Computed values

formula & case & method & remark & transition level above valence band of InP (+3/+2) [eV] & transition level above valence band of InP (+2/+1) [eV] & transition level above valence band of InP (+1/0) [eV] & transition level above valence band of InP (0/-1) [eV] \\
\hline
P vacancy near the Al$_2$O$_3$/In-terminated InP(001) interface & 7.9 Å into the InP from interface 2, the lower cation-terminated (001) face of InP against Al2O3, at a site bonded to 4 In & HISS & one site in one model; a metastable level in HSE06; the same calculation in HSE06 missed its lab check & 0.64 & 0.39 & 1.38 & 1.20 \\